First-principles data

## CrRh4Ga3 (R-3m)
r2SCAN with spin–orbit coupling results
magnetic anisotropy constant K: 0.093 MJ/m³
MCA energy: 0.063 meV per magnetic atom

## IrPd2Al3 (P4/mmm)
r2SCAN meta-GGA results
unscreened Drude ħω_p: 6.08 eV
lowest principal unscreened plasma frequency: 5.89 eV
lowest-energy plasmon: 19.36 eV
localised surface plasmon Q factor (−ε1/ε2) for 633 nm light: 0.60
percentage of solar radiation absorbed by an opaque slab: 38 %
T_vis of a 10 nm film: 49 %